Formula & Space group & System & Method & Remark & ΔE$_{f}$ [eV] \\
\hline
ZrMgGe$_{2}$O$_{7}$ & C2, monoclinic & neutral missing oxygen atom (site 3 of 4), 33-atom host supercell, chemical potentials taken from the elemental phases & HSE06 & - & 3.09 \\
Ga$_{3}$In$_{3}$Sc$_{2}$N$_{8}$ & Cm, monoclinic & neutral indium-on-gallium antisite (site 2 of 3), 32-atom host supercell, chemical potentials taken from the elemental phases & vdW-DF3-opt2 & doubtful: it includes the strain energy of another functional's geometry & 1.12 \\
Ag$_{6}$TeO$_{8}$ & R$\bar{3}$, rhombohedral & neutral missing oxygen atom (next to 1 O), 30-atom host supercell, chemical potentials taken from the elemental phases & mBEEF & doubtful: it includes the strain energy of another functional's geometry & -0.02 \\
NiCo$_{3}$P$_{4}$ & Pm, monoclinic & neutral missing phosphorus atom (next to 4 Co and 2 Ni), 32-atom host supercell, chemical potentials taken from the elemental phases & r²SCAN & - & 0.59 \\
Fe$_{2}$B$_{2}$O$_{5}$ & P$\bar{1}$, triclinic & neutral iron-on-boron antisite (site 1 of 2), 36-atom host supercell, chemical potentials taken from the elemental phases & LDA & doubtful: it includes the strain energy of another functional's geometry & 4.84 \\
PtPd8As2 & P-1 & neutral Pd vacancy (next to 3 As, 8 Pd and 2 Pt), 33-atom cell, from the pure elements & MACE-MPA-0 (machine-learned potential) & - & 0.83 \\
SnTl$_{2}$HgI$_{4}$ & C2/m, monoclinic & neutral helium interstitial, 24-atom host supercell, chemical potentials taken from the elemental phases & WC & doubtful: it includes the strain energy of another functional's geometry & 0.31 \\
TiRuO3 & R-3 & neutral Ti-on-Ru antisite, 40-atom cell, from the pure elements & r²SCAN & - & -5.43 \\